First-principles data

SCAN+rVV10 gives a 2D sheet of Pt<sub>3</sub>Sn<sub>2</sub>SeS<sub>9</sub> [Cm] (1L) (remark: doubtful: it includes the strain energy of another functional's geometry) an E<sub>f</sub> of -0.49 eV atom⁻¹.
SevenNet-l3i5 (machine-learned potential) predicts that ZrTi3Pd12 [P-3m1] has an E<sub>f</sub> of -0.69 eV atom⁻¹.